First-principles data

Y(SO₄)(OH) (P2₁/c), (011) surface, O (out of SO) termination above O (out of YO), a half layer of H, Y (out of YO), 2 O, S (out of SO) and 2 O, from the bulk band edges / HSE06 hybrid DFT / electron affinity: 0.94 eV